Q: What does DFT (r2SCAN) give for an O atom (bonded to 1 In, 1 Ga and 2 Zn; 3.97 Å from the defect) at an O vacancy holding one H (charge -1; as H on metal; the missing O was bonded to 1 In, 1 Ga and 2 Zn; nearest metals Zn at 1.7 Å, Zn at 1.8 Å, Ga at 1.8 Å, In at 2.6 Å and Zn at 3.3 Å) in amorphous InGaZnO4 (cooled at 270 K/ps) (remark: not checked against measurements; a learned potential made the glass; it may ionize in a larger cell; metals trap two of the electrons, and in HSE06 such forms are almost never as stable as charge +1; without the cell's charged background, about 0.2 eV higher per unit of positive charge; with the core hole its sign may differ)?
A: The O 1s binding energy shift in the initial-state approximation, relative to the O mean in the pristine film is 0.04 eV and the initial-state contribution to the O 1s binding energy shift, referenced to the same atom with no defect present is 0.15 eV.

Q: What does transition-state theory on r²SCAN+rVV10 give for bis(2,4-dimethylpentadienyl)ruthenium adsorbed on a full inhibitor layer of acetic acid (bound by AcOH + OH* → C2H3O2* + H2O; 0.7 per nm²) on methylated amorphous SiO2 (a model of SiOCH), with 2.8 Si-CH3 and 1.4 OH per nm² (1.45 nm² cell, gas at 10 Pa) (remark: not checked against measurements; one patch of a glass that a learned potential made; the slab may have a lower form; with estimated vibrations)?
A: The common logarithm of the fraction of sites occupied by the intact molecule at equilibrium at 250 °C, disregarding reactions is -9.9.